1. orthorhombic Cu2GeSe3 (Imm2), P substituting for Cu, 1 in 10: HSE average DOS within approximately ±0.4 eV of the Fermi level 0.014 states/eV per atom
2. IrPt<sub>4</sub>Ni<sub>7</sub> (P-3m1, No. 164), Pd incorporated on the Ni sublattice (PdNi) (site 1 of 4), with 14.3% palladium: AM05 average DOS within approximately ±0.4 eV of the Fermi level 1.468 states/eV per atom, degree of spin polarisation around E<sub>F</sub> -39.30 %, net spin magnetic moment per cell 4.932 μB, largest local magnetic moment (spin contribution) 0.825 μB